DFT results

[rev-vdW-DF2] atomic aluminum adsorbed on copper (111) (remark: this method missed its lab check): formation energy against Al(s) = 0.22 eV
[scalar-relativistic r²SCAN] single gas-phase pair of neutral Kr and La atoms, lowest electronic state found, positive when La carries the partial positive charge: μ at 1.4 Å separation = -1.57 D, μ at 1.5 Å separation = -0.82 D, μ at 1.6 Å separation = -0.18 D, μ at 1.8 Å separation = 0.01 D, μ at 2 Å separation = -0.22 D, μ at 2.2 Å separation = -0.91 D
[HSE06 on r²SCAN geometries] amorphous InGaZnO4, O atom (bonded to 2 In and 1 Zn at 1.91 to 2.06 Å), defect-free, quenched sample 1 (remark: such values missed their lab check; a learned potential made the glass): ¹⁷O QCC (C_Q) = 6.41 MHz
[optB88-vdW//rev-vdW-DF2] CHCHO adsorbed on Ru(10-11) (remark: the same calculation in rev-vdW-DF2 missed its lab check): formation energy w.r.t. CH4(g) + H2O(g) + H2(g) = 1.39 eV
[r2SCAN] alpha-Al2O3, substitutional La impurity at the Al site (La_Al), charge 0, atom: O with 3 Al at 1.83 to 1.94 Å and 1 La at 2.48 Å, 2.5 Å from the defect: ground-state q_Bader(O) = -1.62 e, shift in the QTAIM atomic charge of O from its value in the defect-free crystal = 0.05 e
[HSE06-D3(BJ)//r²SCAN+rVV10] H-covered Si(111), reaction GeH2(g) + H* → GeH3* (insertion in a surface bond) at a surface Si atom, 1.15 nm² cell (remark: not checked against measurements): adsorption energy E_ads of the reactant (negative = exothermic) = -0.97 eV, E(product) − E(separated reactants) = -2.37 eV
[scalar-relativistic PBE0] single gas-phase pair of neutral F and Ba atoms, ΔE = E_pair − ΣE_atom, lowest electronic state identified (remark: not checked against measurements): interaction energy ΔE_int at 0.5 Å = 957.6 eV, interaction energy ΔE_int at 0.6 Å = 553.6 eV, interaction energy ΔE_int at 0.7 Å = 341.3 eV, interaction energy ΔE_int at 0.8 Å = 208.6 eV, interaction energy ΔE_int at 0.9 Å = 124.0 eV, interaction energy ΔE_int at 1 Å = 72.85 eV
[PBE0-D3(BJ)//ωB97X-D3(BJ)] gas-phase dissociative electron attachment e⁻ + WO(NMe2) → W(NMe2)⁻ + O (remark: not checked against measurements): thermochemical threshold at 0 K = 6.92 eV
[transition-state theory on rev-vdW-DF2//r²SCAN+rVV10] α-cristobalite SiO2(101) with 4.9 single Si-OH groups per nm², reaction W(CO)6 → W(CO)5* + CO (neutral ligand's displacement), A = 1.63 nm² per surface cell (remark: not checked against measurements): log10 of the rate constant in s⁻¹ from the adsorbed state at 300 °C = -0.1, log10 of the rate constant in s⁻¹ from the adsorbed state at 400 °C = 1.9
[ωB97M-V/SMD//B3LYP-D4] Si–O bond cleavage in Si(OH)F2-OH via acid hydrolysis with H3O⁺ in water, 1 M etchant, 3 more waters treated explicitly, associative channel (remark: this method missed its lab check; probably too high, as the hydronium must stay beside the bond): gas-phase electronic energy term in the Gibbs free energy barrier ΔG‡ at 25 °C = -7.2 kJ mol⁻¹, ΔΔG‡_solv (continuum model, 25 °C) = -8.0 kJ mol⁻¹, ΔZPE‡ at 25 °C = 15.8 kJ mol⁻¹, thermal enthalpy contribution to ΔG‡ at 25 °C = -5.3 kJ mol⁻¹, entropic component of the activation free energy (−TΔS, 25 °C) = 62.8 kJ mol⁻¹
[B2GP-PLYP-D3(BJ)//ωB97X-D3(BJ)] gaseous MoHCl3, name: trichlorohydridomolybdenum (remark: the singlet is spin-contaminated, so the true gap is probably about twice this): triplet-to-singlet electronic energy change = 0.38 eV
[transition-state theory on HSE06-D3(BJ)//r²SCAN+rVV10] monoclinic ZrO2(-111), hydroxylated (4.5 bridging OH per nm²), reaction OH* + BuSH → SBu* + H2O (BuSH = butanethiol), 1.33 nm² supercell, gas pressure 10 Pa (remark: r2SCAN+rVV10 missed its lab check on sticking probabilities; no saddle was found): log10 of the reactive sticking coefficient at 250 °C = 0.0
[r²SCAN-D4//ωB97X-D3(BJ)] gaseous HfF, name: hafnium monofluoride (remark: not checked against measurements; more diffuse functions might bind the anion more; the ion is at best metastable): adiabatic EA = 0.29 eV
[PBEsol on r²SCAN+rVV10 geometries] (W, N) co-doped rutile TiO2 with 1 W replacing Ti and 2 N replacing O in 8 formula units, lowest-energy configuration found, relaxed to zero stress, space group Cm, parent rutile axes with a ≤ b (remark: not checked against measurements): avg. O Born effective charge (BEC, aa component) = -3.10 e, mean oxygen dynamical effective charge along the b axis = -3.10 e, average c-axis Born charge of oxygen = -3.78 e, avg. N Born effective charge (BEC, aa component) = -3.70 e, mean nitrogen dynamical effective charge along the b axis = -3.70 e, average c-axis Born charge of nitrogen = -3.48 e
[transition-state theory on PBE0-D3(BJ)] gas-phase reaction HfEt4 + NH3 → HfEt3(NH2) + C2H6 (remark: not checked against measurements; the barrier from the reactants' complex may be much higher): log10 of the effective first-order rate constant in s⁻¹ for 100 Pa of coreactant at 200 °C = -0.6, log10 of the effective first-order rate constant in s⁻¹ for 100 Pa of coreactant at 300 °C = -0.2, log10 of the effective first-order rate constant in s⁻¹ for 100 Pa of coreactant at 400 °C = 0.2
[r2SCAN] amorphous 2:3:1 indium-gallium-zinc oxide, Zn atom (bonded to 4 O at 1.93 to 2.05 Å), defect-free, melt-quenched sample 2 (remark: such values missed their lab check; a learned potential made the glass): zinc-67 quadrupolar coupling C_Q = 22.4 MHz, EFG asymmetry parameter η = 0.35
[rev-vdW-DF2] MoCl5* → MoCl4* + Cl* on Mo-precovered, Si-terminated tetragonal MoSi2(112) (19.4 Mo/nm²), in-plane cell area 1.24 nm² (remark: this method missed its lab check on clean surfaces' barriers; the saddle has no imaginary mode on a rigid slab; the clean surface's value is doubtful; further bonds break past the saddle): transition-state energy relative to that on the clean surface, both referenced to the gas phase = -4.66 eV
[PBEsol ΔSCF on r²SCAN+rVV10 geometries] OH-terminated m-HfO2(-111) (terminal OH: 2.3 nm⁻², bridging OH: 2.3 nm⁻²), Hf atom (in C9H21HfO3; bonded to 3 O, and to 2 O of the surface) of the adsorbed product of the step O-H* + Hf(OiPr)4 → O-Hf(OiPr)3* + iPrOH, at a coverage of 0.76/nm² (remark: its lab check passed, but had no case like this; its calibration, in a metal, may not carry over; the product may have lower forms; less sure for a transition metal in a compound): Hf 4f7/2 XPS peak position on a binding-energy scale zeroed at the adsorbate-free surface's vacuum level and calibrated with one measured line = 20.91 eV
[optB88-vdW//r²SCAN+rVV10] amorphous Si3N4 with 4.3 NH2 and 4.3 NH per nm², reaction N-H* + HfCl4 → N-HfCl3* + HCl at a full inhibitor layer of butyltrihydroxysilane (bound by Si(nBu)(OH)3 + NH2* → SiC4H11O3* + NH3; 3.4 per nm²), less one molecule per cell,, 1.16 nm² cell (remark: not checked against measurements; its edge-sharing tetrahedra may be unusually reactive; one patch of a glass that a learned potential made; the reference layer relaxed to a lower form; the slab has a lower form): reaction energy with the products still adsorbed, referenced to the separated reactants = -0.06 eV
[optB88-vdW//rev-vdW-DF2] TaN(10-11) surface reaction Ta(CH3O)2(NH)* → Ta(CH3O)2N* + H* (ε phase, N-terminated slab) (remark: this method puts whole depositions too far uphill): ΔEr (each adsorbed species calculated separately) = -0.73 eV
[rev-vdW-DF2] free-standing single layer of 1T-HfSe2 with one adsorbed aluminum atom: favored charge state with the Fermi energy at the gap centre = 1 e
[r²SCAN molecular dynamics] two-dimensional MoS2 monolayer, one impact of a neutral 15 eV Ar atom, incident along the normal, aimed at a point 0.1 Å from the highest atom, which is S, on a line that passes 0.10 Å from S at the top and 1.73 Å from Mo 1.6 Å below the top, slab at 0 K (remark: one trajectory, not a mean): final kinetic energy of the remaining atoms after 346 fs = 7.33 eV, end-of-run PE gain (after 346 fs) = 4.95 eV, dissipated energy E_diss from damping that mimics the surrounding solid (end of run, 346 fs) = 1.42 eV
[rev-vdW-DF2] (2×1)-reconstructed Ge(100) surface with each dimer atom capped by a single H, band of the antisymmetric N-C stretch of CH3 bonded to N (mixed with the skeletal bend at Hf bonded to Ge and three N; rock of CH3 bonded to N; 3 modes per cell) at the reacting site after the step Ge-H* + Hf(NMe2)4 → Ge-Hf(NMe2)3* + HNMe2, in-plane cell area of 1.3 nm² (remark: the product may have lower forms): intensity-weighted ⟨ν̃_harm⟩ = 1155 cm^-1
[r²SCAN (VASP)] cubic Al (Fm-3m), rhodium on an aluminum site at a coherent twin boundary (CTB) on (111): Bader charge on Rh at the site closest to the fault plane = -2.8 e, minimum Rh–Al separation for the site nearest the fault plane = 2.760 angstrom, off-center displacement of Rh at the site closest to the fault plane = 0.00 angstrom, net atomic charge of Rh from Bader analysis, far from the fault = -2.8 e, smallest rhodium–aluminum separation well away from the fault = 2.752 angstrom, off-center displacement of Rh far from the fault = 0.00 angstrom
[PBEsol on r²SCAN geometries] Al3Sc (Pm-3m), slip by 1/2[1-10] on (111), between atomic planes 2.38 Å apart, under 2% compressive biaxial strain in the plane (remark: not checked against measurements): unstable stacking fault energy γ_usf with relaxation only normal to the slip plane = 978 mJ/m², γ-surface energy at the full slip vector, atoms relaxed only perpendicular to the slip plane = 564 mJ/m²
[LDA] monoclinic P21/c ZrO2 doped with 12.5% Ce on the cation sites, in-plane lattice fixed to the polar phase's (001) plane at +2% biaxial strain, most stable orientation of this phase, one Zr28Ce4O64 special quasirandom structure (remark: not checked against measurements): minimum pseudocubic lattice parameter = 5.162 angstrom, intermediate axis length of the pseudocubic unit cell = 5.169 angstrom, maximum pseudocubic lattice parameter = 5.348 angstrom
[LDA] rutile TiO2 with 1 Al for Ti and 1 interstitial H in 8 formula units, lowest arrangement found, (110) film clamped to the lattice of IrO2, space group P1, the ideal rutile cell's axes a ≤ b (remark: not checked against measurements; the cell is polar, so this may be a frozen ferroelectric's response; undoped rutile TiO2 comes out much too soft; includes local shifts around the defects): ionic polarisation using formal charges = 34.0 μC/cm2
[ωB97M-V//ωB97X-D3(BJ)] Zr(NH2)⁻ + F dissociation channel of electron attachment to an isolated ZrF(NH2) molecule (remark: not checked against measurements; a ground state's spin is unsure): thermochemical threshold at 0 K = 6.16 eV
[RPBE//rev-vdW-DF2] Al(acac) adsorbed on Co(0001), acac: acetylacetonate (remark: the same calculation in rev-vdW-DF2 missed its lab check): energy of formation from Al(s), CH4(g), H2O(g) and H2(g) = 4.25 eV
[PBEsol + Boltzmann transport with a constant relaxation time] cubic Mo3Re2C (P4_132), cell and coordinates from the r²SCAN meta-GGA (remark: the same calculation in r2SCAN missed its lab check on Hall coefficients for a constant mean free path): low-field Hall coefficient R0 at T = 295 K = -0.432 ×10⁻¹⁰ m³/C
[ωB97M-V/SMD//B3LYP-D4 with 12 explicit outer waters] the aqueous equilibrium [Mn(H2O)6]²⁺ + H3SiO4⁻ ⇌ [Mn(H3SiO4)(H2O)5]⁺ + H2O, ligand, in any protonation state: silicate (remark: this method missed its lab check; the method's mean absolute error on like measurements is 1.8 log units): base-10 logarithm of the binding constant K at 25 °C = 2.1, standard reaction Gibbs energy at 25 °C = -12.0 kJ mol⁻¹
[r2SCAN] non-polar orthorhombic (Pbcn) Hf0.25Zr0.75O2 with Ce on 3.12% of the cation sites, stress-free, one quasi-random Zr24Hf7CeO64 cell: minimum pseudocubic lattice parameter = 4.991 angstrom, intermediate axis length of the pseudocubic unit cell = 5.236 angstrom, maximum pseudocubic lattice parameter = 5.722 angstrom